Calculations on CuAl₂AsSe₂ in I4̄m2 with DFT-HSE06 yield a calculated energy band gap of 1.8 eV.